InAgCs$_{2}$Cl$_{6}$ double perovskite was studied in GGA-PBEsol, where its lowest zone-centre optic mode frequency (negative when imaginary) equals 35.28 1/cm.

Within MACE-MPA-0 (machine-learned potential), MgCu3O4 [Amm2] is found to have a lowest zone-centre optic mode frequency (negative when imaginary) of 46.05 1/cm.

ordered Sc$_{0.25}$In$_{0.25}$Al$_{0.5}$N [I$\bar{4}$] (+1.2% uniaxial strain along [001]) was studied in GGA-PBEsol, where its lowest zone-centre optic mode frequency (negative when imaginary) equals 183.1 1/cm, its average high-frequency dielectric constant equals 6.027, its n$_{∞}$ (orientational average) equals 2.455 and its Δn (n$_{e}$ − n$_{o}$) equals -0.051.

InGaAlSb3 [P3m1] was studied in PET-MAD-S 1.6+D3(BJ) (machine-learned potential), where its lowest zone-centre optic mode frequency (negative when imaginary) equals 34.97 1/cm.

Within GFN1-xTB (tight binding), ordered NbS$_{1.5}$Se$_{0.5}$ [P3m1] is found to have a lowest zone-centre optic mode frequency (negative when imaginary) of -46.92 1/cm.

AlNi [P2$_{1}$3] (on the lattice of PtAl) was studied in EAM (force field), where its lowest zone-centre optic mode frequency (negative when imaginary) equals 47.16 1/cm.

Within DFT-LDA, ordered Sn$_{0.25}$Si$_{0.75}$C [P$\bar{4}$3m] (-1.6% uniaxial strain along [111]) is found to have a lowest zone-centre optic mode frequency (negative when imaginary) of 221.9 1/cm, an average high-frequency dielectric constant of 7.824 and a n$_{∞}$ (orientational average) of 2.797.

CuO [P4$_{2}$/mmc] (+3% shear strain between [110] and [001]) was studied in GGA-PBE, where its lowest zone-centre optic mode frequency (negative when imaginary) equals 172.4 1/cm.